At the rev-vdW-DF2//r2SCAN+rVV10 level, the reaction OH(surface) + 1/2 Cl2(g) → Cl(surface) + 1/2 O2(g) + 1/2 H2(g) on amorphous HfO2 with 6.7 OH per nm², after replacing 0.8 OH per nm² by Cl (1.20 nm² cell) (remark: not checked against measurements; one patch of a glass that a learned potential made) shows a cumulative average reaction energy up to this coverage, starting from zero of 0.92 eV.
At the RPBE//r2SCAN+rVV10 level, the reaction H(surface) + HBr(g) → Br(surface) + H2(g) on Si(111) with one H on every top Si atom after H→Br exchange of 2.6 per nm² (lateral cell area of 1.15 nm²) (remark: r2SCAN+rVV10 missed its lab check on metals) shows a cumulative average reaction energy up to this coverage, starting from zero of -0.68 eV and an average reaction energy from 0.9 per nm² to this coverage of -0.68 eV.
At the RPBE//r2SCAN+rVV10 level, the reaction OH(surface) + HF(g) → F(surface) + H2O(g) on AlN(10-10), with one OH on each top Al and one H on each top N, after replacing 6.5 OH per nm² by F (lateral cell area of 0.93 nm²) (remark: not checked against measurements; the starting surface has a lower form) shows a cumulative average reaction energy up to this coverage, starting from zero of -0.53 eV and an average reaction energy from 4.3 per nm² to this coverage of -0.54 eV.
According to RPBE//r2SCAN+rVV10, the reaction 1/2 Br2(g) → Br(surface) on initially bare Cu(100), after adsorbing 1.0 Br per nm² (1.01 nm² cell) (remark: r2SCAN+rVV10 missed its lab check) has a cumulative average reaction energy up to this coverage, starting from zero of -1.52 eV.
According to HSE06//r2SCAN+rVV10, the reaction H(surface) + 1/2 Cl2(g) → Cl(surface) + 1/2 H2(g) on Si0.5Ge0.5(100)-(2×1) with one H per dimer atom, after substituting Cl for 0.8 H per nm² (lateral cell area of 1.23 nm²) (remark: r2SCAN+rVV10 missed its lab check on metals; one random arrangement of the alloy) has a cumulative average reaction energy up to this coverage, starting from zero of -1.66 eV.
According to rev-vdW-DF2//r2SCAN+rVV10, the reaction OH(surface) + HBr(g) → Br(surface) + H2O(g) on hydroxylated anatase TiO2 (001) surface, terminal OH density 4.7 nm⁻², following replacement of 4.7 OH nm⁻² by Br (lateral cell area of 1.28 nm²) (remark: not checked against measurements) has a cumulative average reaction energy up to this coverage, starting from zero of -0.05 eV and an average reaction energy from 3.1 per nm² to this coverage of -0.03 eV.
According to rev-vdW-DF2//r2SCAN+rVV10, the reaction HCl(g) → Cl(surface) + 1/2 H2(g) on Cl-adsorbed Al(110) (θ = 6.7 Cl/nm², initially adsorbate-free surface) (lateral cell area of 0.90 nm²) (remark: r2SCAN+rVV10 missed its lab check) has a cumulative average reaction energy up to this coverage, starting from zero of -1.43 eV.
According to rev-vdW-DF2//r2SCAN+rVV10, the reaction OH(surface) + 1/2 Cl2(g) → Cl(surface) + 1/2 O2(g) + 1/2 H2(g) on Cl-exchanged β-Si3N4(0001) (initially 6.0 OH and 6.0 NH per nm², 0.7 OH per nm² replaced by Cl) (lateral cell area of 1.50 nm²) (remark: not checked against measurements; the starting surface has a lower form) has a cumulative average reaction energy up to this coverage, starting from zero of 1.85 eV.
According to r2SCAN+rVV10, the reaction 1/2 Cl2(g) → Cl(surface) on initially bare Mo(110), after adsorbing 14.3 Cl per nm² (0.84 nm² cell) (remark: this method missed its lab check; a rebuilt layer, which a real surface needn't reach) has a cumulative average reaction energy up to this coverage, starting from zero of -2.31 eV and an average reaction energy from 10.7 per nm² to this coverage of -1.07 eV.
At the RPBE//r2SCAN+rVV10 level, the reaction O(surface) + F2(g) → 2 F(surface) + 1/2 O2(g) on initially bare α-quartz SiO2(0001), closed by siloxane bridges, after replacing 2.8 O per nm² by 2 F each (1.44 nm² cell) (remark: not checked against measurements; a rebuilt layer, which a real surface needn't reach) shows a cumulative average reaction energy up to this coverage, starting from zero of -4.32 eV.
According to rev-vdW-DF2//r2SCAN+rVV10, the reaction HF(g) → F(surface) + 1/2 H2(g) on F-adsorbed Ru(0001) (θ = 23.8 F/nm², initially adsorbate-free surface) (lateral cell area of 0.76 nm²) (remark: r2SCAN+rVV10 missed its lab check; a rebuilt layer, which a real surface needn't reach) has a cumulative average reaction energy up to this coverage, starting from zero of 0.26 eV.
At the HSE06//r2SCAN+rVV10 level, the reaction HF(g) → HF(surface, split or whole) on GaN(0001) after 5.7 HF per nm² adsorb on a surface having three Ga–OH and one Ga–H2O per four top-layer Ga atoms (lateral cell area of 1.05 nm²) (remark: not checked against measurements; a rebuilt layer, which a real surface needn't reach; the polar slab has an unscreened field; the starting surface has a lower form) shows a cumulative average reaction energy up to this coverage, starting from zero of -0.84 eV and an average reaction energy from 3.8 per nm² to this coverage of -0.73 eV.
At the (RPA+rSE)@PBEsol//r2SCAN+rVV10 level, the reaction OH(surface) + HCl(g) → Cl(surface) + H2O(g) on hydroxylated bixbyite Y2O3(111) (3.1 bridging OH nm⁻²) after exchange of 2.1 OH nm⁻² for Cl (lateral cell area of 1.94 nm²) (remark: not checked against measurements; rSE may overbind here) shows a cumulative average reaction energy up to this coverage, starting from zero of -0.81 eV.